Calculated properties

compound & symmetry & method & L* (CIELAB colour) & colour parameter a* & b* (CIELAB color) & CIELAB chroma C* \\
\hline
HfZrN2 & R-3m & r²SCAN & 96 & -2 & 8 & 8 \\